Calculated properties

DFT-r2SCAN gives the 12 Ga atoms in amorphous In-Ga-Zn-O (In:Ga:Zn = 2:1:3) (pristine structure from quench run 7) (remark: not checked against measurements; a learned potential made the glass) an average initial-state Ga 1s binding energy shift of the 11 atoms coordinated by 4 O, relative to the average over all Ga atoms of -0.02 eV. transition-state theory with Eckart tunneling on PW6B95-D3(BJ)//ωB97X-D3(BJ) gives the gas-phase protolysis Zr(NH2)Cl3 + NH3 → Zr(NH2)2Cl2 + HCl (remark: the same calculation in ωB97M-V missed its lab check on rates; a lower saddle may exist) a base-10 logarithm of the limiting high-pressure rate constant k_∞ in cm³ molecule⁻¹ s⁻¹ at 100 °C of -25.9, a base-10 logarithm of the limiting high-pressure rate constant k_∞ in cm³ molecule⁻¹ s⁻¹ at 200 °C of -23.3, a base-10 logarithm of the limiting high-pressure rate constant k_∞ in cm³ molecule⁻¹ s⁻¹ at 300 °C of -21.5 and a base-10 logarithm of the limiting high-pressure rate constant k_∞ in cm³ molecule⁻¹ s⁻¹ at 400 °C of -20.3. r2SCAN+rVV10//rev-vdW-DF2 predicts that the reaction SiH4* + Cl* → SiH3* + HCl* on Si-terminated MnP-type RhSi(011) (axes b < a < c) precovered with 8.8 Cl per nm² (slab cell with a surface area of 1.58 nm²) (remark: the same calculation in rev-vdW-DF2 missed its lab check on clean surfaces' barriers; DFT didn't follow the whole path) has an E_a relative to separately adsorbed reactants of 0.87 eV and a reverse activation barrier from the separately adsorbed products of 1.47 eV. DFT-r2SCAN predicts that Sc replacing Si next to the C self-interstitial (Sc_{Si}–C_{i}) in 4H-silicon carbide (Si(k) site, total magnetization 0 μ_B (q = +1) and 1 μ_B (q = 0)) (remark: such barriers missed their lab check, and real ones can be far lower) has a Marcus electron-capture barrier, q = +1 of 0.22 eV, a hole capture barrier E_b (classical, CCD, initial charge state q = 0) of 0.15 eV and a non-radiative hole-capture barrier by Marcus theory, starting from charge state 0 of 0.13 eV. r2SCAN+rVV10 predicts that Zn-Hf co-doped wurtzite GaN with 8.33% Zn and 8.33% Hf on the cation sites ((0001)-oriented film at +2% biaxial strain, single Ga40Zn4Hf4N48 special quasirandom structure) has an effective coordination number around N of 4.0 and a mean bond length at N sites of 1.980 Å. DFT-HSE06 gives La replacing Hf (LaHf) in ferroelectric orthorhombic hafnium oxide (charge +2, spin 3/2, about C1 symmetry, nucleus: O with 2 Hf at 2.01 to 2.12 Å, 1 O at 2.29 Å and 1 La at 2.48 Å, 2.29 Å from the atom with the most spin) (remark: a lower, rearranged state exists; the ground state is unsure; the defect's images may have set the spin's place; the electron may be partly the host's own) a N_p↑ − N_p↓ in the atom's PAW sphere of 0.308 electrons. LAK on r2SCAN geometries gives an O atom (bonded to 1 In and 2 Ga at 1.85 to 2.20 Å) in amorphous In-Ga-Zn-O (In:Ga:Zn = 2:1:1) (pristine structure from quench run 8) (remark: such values missed their lab check; a learned potential made the glass) an electric quadrupole coupling constant C_Q of the O-17 nucleus of 5.41 MHz. r2SCAN ΔSCF on r2SCAN+rVV10 geometries gives an O atom (in C2H3O2; bonded to C, and to La of the surface; accepting an H bond from O; one of 2 alike) of reacted acetic acid (split into C2H3O2 (on La) and H (on O)) on hexagonal La2O3(0001) hydroxylated to 10.0 OH groups/nm² (surface concentration Γ = 0.83 nm⁻²) (remark: its lab check passed, but had no case like this; one of several forms of this termination; the surface is metastable, as it has a lower form; the substrate's O line converged slowly; other products may be lower) an O 1s initial-state shift vs. the substrate line of 1.74 eV. r2SCAN+rVV10 predicts that the band of the rock of CH3 bonded to C (mixed with the C-C stretch of CH3 bonded to C; 2 modes per cell) at the reacting site before the step O-H* + O-Ru(EtCp)* → (O)2Ru* + EtCpH (earlier: Ru(EtCp)(dmpd) binds at O-H and loses dmpd as Hdmpd; dmpd = 2,4-dimethylpentadienyl) on a-SiO2 (4.1 OH/nm²) (1.5 nm² per periodic cell) (remark: one small patch, and a learned potential made the glass) has a contrib. of named motion to band of 34 %. DD-PBE0 on HSE06 geometries gives Tc on Ga's site in beta-Ga2O3 (charge +2, spin 1, on the Ga site with 6 O at a mean 2.00 Å, about C1 symmetry, nucleus: Tc with 6 O at 1.84 to 2.05 Å, part of the defect and with the most spin) a net spin within the atom's Voronoi cell of 1.599 electrons. RPBE//rev-vdW-DF2 gives the elementary step PtI2* + * → PtI* + I* on Pt(111) a forward barrier E_a,fwd, referenced to the adsorbed reactant of 0.34 eV. DFT-PBEsol gives Ru-site Mn at the commensurate RuAl(110)/3C-SiC(111) heterointerface, Si-terminated on the SiC side (one solute atom per 1.64 nm², with SiC strained 0.8% and -1.3% to fit a 13:20 surface-cell match at 16.1° rotation) (remark: not checked against measurements; an idealized interface, with no sites tried inside the SiC) an E_seg at the most stable segregation site, relative to a substitutional site in bulk RuAl (negative if bound) of -0.17 eV. harmonic transition-state theory on r2SCAN+rVV10//rev-vdW-DF2 predicts that the reaction Ir(C2H4)2(Cp)* → Ir(C2H4)2* + (Cp)* on Ir(100) (remark: the same calculation in rev-vdW-DF2 missed its lab check on barriers; DFT didn't follow the whole path) has a log10 of the forward rate coefficient in s⁻¹ at 200 °C of 10.4, a log10 of the forward rate coefficient in s⁻¹ at 300 °C of 10.7, a log10 of the forward rate coefficient in s⁻¹ at 400 °C of 10.9 and a reactive sticking coefficient at 300 °C (log10) of 0.0. rev-vdW-DF2 gives an ordered monolayer of C6H6O (R-OH → RO* + H*, R = phenyl, H* on a surface anion) on clean RuO2(110) (1-molecule cell, 2.55 molecules/nm²) (remark: not checked against measurements; r2SCAN+rVV10's magnetism here may be an artefact; without spin, though the layer may be magnetic) a ΔE_rxn per molecule (vs uncoated surface + gas, negative if favourable) of -2.44 eV and a ΔE_rxn per unit area (vs uncoated surface + gas, negative if exothermic) of -6.2 eV/nm². G0W0@ωB97X-D3(BJ)//ωB97X-D3(BJ) predicts that gaseous COBr2 (name: carbonyl bromide) (remark: not checked against measurements) has a BE of occupied level 10 (levels counted from the highest, degeneracies grouped) of 25.4 eV, a BE of occupied level 11 (levels counted from the highest, degeneracies grouped) of 26.4 eV and a BE of occupied level 12 (levels counted from the highest, degeneracies grouped) of 34.3 eV. DFT-r2SCAN predicts that ordered Te-for-P substitution (1 per 8 P sites) in indium phosphide (No. 216) (F-43m In8P7Te cell, zero net charge, [111] tensile loading, transverse and shear stresses relaxed) has an In-P bond length (most elongated bond of this type) under a tensile strain of 0% of 2.593 Å, an In-P bond length (most elongated bond of this type) under a tensile strain of 1% of 2.604 Å, an In-P bond length (most elongated bond of this type) under a tensile strain of 2.5% of 2.624 Å, an In-P bond length (most elongated bond of this type) under a tensile strain of 5% of 2.666 Å, an In-P bond length (most elongated bond of this type) under a tensile strain of 7.5% of 2.722 Å and an In-P bond length (most elongated bond of this type) under a tensile strain of 10% of 2.788 Å.